DFT results

Crystal; Symmetry; Functional; Unscreened plasma energy of free electrons [eV]; Lowest plasmon [eV]; Sunlight absorbed by an opaque piece [%]; Daylight through a 10 nm film [%]; Width of hyperbolic range [eV]; Mean interband ε2 from 800 to 2500 nm
hexagonal Au5 Zr1; No. 189; r²SCAN; 5.16; 10.70; 46; 28; 0.00; 20